crystal	symmetry	functional	remark	result
Nb₂SiTe₄	P2₁/c, no. 14	r2SCAN+rVV10 with HSE06 band edges	-	p-type doping limit above the VBM -1.02 eV; depth of the n-type pinning level below EC -0.63 eV
C₃H₃InO₆	P6₃, no. 173	r2SCAN+rVV10 with HSE06 band edges	only lower bounds	p-type doping limit above the VBM 2.15 eV
ordered InAs₀.₂₅P₀.₇₅	Amm2, no. 38	r2SCAN+rVV10 with HSE06 band edges	-	p-type doping limit above the VBM -0.53 eV; depth of the n-type pinning level below EC -0.88 eV
ordered Mg₀.₅Zn₀.₅O	R3̄m, no. 166	r2SCAN with HSE06 band edges	-	p-type doping limit above the VBM 0.54 eV; depth of the n-type pinning level below EC 0.58 eV